| crystal | symmetry | case | theory | remark | result |
|---|---|---|---|---|---|
| LiYW2O8 | P2/c | (011) surface, ending in O over half a plane of Li2O2 and W | r2SCAN meta-GGA | - | shift of the outer O atoms toward the vacuum, relative to the slab midplane 0.00 angstrom |
| monoclinic Al₄O₇Sr | C2/c, No. 15 | (100) facet, a half layer of SrO termination above AlO₂, from the bulk band edges | r2SCAN meta-GGA | - | ionization potential (IP) 5.41 eV |
| cubic Cu₂O | Pn3̄m, No. 224 | manganese substituting for copper (MnCu) | DD-RSH-CAM | further charges may be stable | E_ZPL (hole capture, initial charge 0) 2.17 eV; relaxation energy E_rel (hole capture, initial charge 0) 0.08 eV; photoluminescence peak energy for radiative recombination of a valence-band hole with the defect in charge state 0 2.09 eV; PL FWHM (300 K, hole capture, initial charge 0) 0.15 eV |
| monoclinic NiP₃Si₃ | P2₁, No. 4 | (010) facet, P termination above 2 P | r2SCAN meta-GGA | - | work function φ 5.38 eV |
| orthorhombic B₄HoMo | Pbam, No. 55 | holmium-site vacancy (VHo) | r²SCAN with HSE06 band edges | further charges may be stable; 4f levels left out | (-2/-3) CTL above the VBM 0.48 eV; (-2/-3) CTL below the CBM 0.03 eV |
| calcite-type BInO₃ | R3̄c, No. 167 | beryllium substituting for boron (BeB), at the chemical potential limit most favorable to the defect | r²SCAN with HSE06 band edges | further charges may be stable | energy of formation for net charge +1 with the electron chemical potential at the VBM 2.66 eV; energy of formation for net charge 0 with the electron chemical potential at the VBM 2.13 eV; energy of formation for net charge -1 with the electron chemical potential at the VBM 3.76 eV |
| chalcopyrite CuAlS2 | I-42d | - | r2SCAN meta-GGA | - | nearest-neighbour Al–S distance 2.26 angstrom; nearest-neighbour Cu–S distance 2.31 angstrom |
| orthorhombic GeIn₂S₄ | Pnma, No. 62 | indium-on-germanium antisite (InGe), at the chemical potential limit most favorable to the defect | r²SCAN with HSE06 band edges | - | energy of formation for net charge +1 with the electron chemical potential at the VBM 0.12 eV; energy of formation for net charge 0 with the electron chemical potential at the VBM 0.73 eV; energy of formation for net charge -1 with the electron chemical potential at the VBM 1.69 eV |
| cubic AuCr₄InS₈ | F4̄3m, No. 216 | (311) facet, a half layer of S termination above S, S and In, from the bulk band edges | r2SCAN meta-GGA | - | ionization potential (IP) 5.40 eV |
| xenotime O₄PTb | - | oxygen-site vacancy (VO) | r²SCAN with HSE06 band edges | further charges may be stable | emission bandwidth at 300 K for electron capture by a center of charge +2 0.98 eV |
| Ba4Ti3O10 | Fmm2 | N on O's site, site 8d at 0.24 0 0.27 | r²SCAN with HSE06 band edges | - | emission bandwidth at 300 K for electron capture by a center of charge 0 0.67 eV |
| famatinite-type AsCu₃Se₄ | - | neutral arsenic-site vacancy (VAs), As-rich | r2SCAN meta-GGA | - | unrelaxed E_form 1.94 eV; change in total magnetic moment 0.0 Bohr magnetons |